DFT results

r2SCAN on r2SCAN+rVV10 geometries gives a surface O atom (bonded to Si, and to Si of the adsorbate; accepting an H bond from O; 0.1 Å above the adsorbate-free surface's top heavy atom) beside the adsorbed product of the step O-H* + SiH3(NiPr2) → O-SiH3* + HNiPr2 on (0001)-oriented crystalline SiO2 (α-quartz) with 9.7 geminal surface hydroxyls per nm² (surface coverage 0.70 nm⁻²) (remark: the product may have lower forms) a Bader charge of O (ground state) of -1.63 e and a Bader charge of O (with the core hole, counting its charge) of -0.92 e.
r2SCAN on r2SCAN+rVV10 geometries predicts that an O atom (in C5H7O2; bonded to C, and to Al of the surface; accepting an H bond from O; O-C 1.28 Å, O-surface Al 1.99 Å) of reacted acetylacetone (enol) (split into C5H7O2 (on Al) and H (on O)) on hydroxylated α-Al2O3(1-102), with 4.1 terminal OH and 4.1 bridging OH per nm² (coverage 0.82 per nm²) (remark: other products may be lower) has a Bader charge of O (ground state) of -1.33 e, a Bader charge of O (with the core hole, counting its charge) of -0.80 e and an adsorbate's gain of Bader electrons with the core hole (which overstates the charge transfer) of 0.18.
DFT (r2SCAN) gives the C_O–Li_Ga pair in monoclinic gallia (q = +2, on the O site (3 Ga, 1.84–1.94 Å), the O site (4 Ga, 1.87–2.07 Å) and the Ga site (6 O, 1.94–2.08 Å)) a Bader charge of O (one atom 2.9 Å from the defect's centre) of -1.31 e, a Bader charge of Ga (mean over 2 atoms 3.0 Å from the defect's centre) of 1.96 e, a Bader charge of O (one atom 3.0 Å from the defect's centre) of -1.27 e, a Bader charge of Ga (one atom 3.4 Å from the defect's centre) of 1.96 e, a Bader charge of O (one atom 3.5 Å from the defect's centre) of -1.28 e and a Bader charge of Ga (one atom 3.7 Å from the defect's centre, the lower in value of 2 sorts there) of 1.91 e.
DFT (r2SCAN) gives the Hf_Y–N_O pair in cubic yttrium(III) oxide (charge 0, on the Y site with 6 O at 2.25 to 2.33 Å, atom: O with 1 Hf at 2.12 Å and 3 Y at 2.33 to 2.38 Å, 2.1 Å from the defect) a Bader charge of O (ground state) of -1.44 e and a change in the Bader charge of O (from the perfect crystal) of 0.03 e.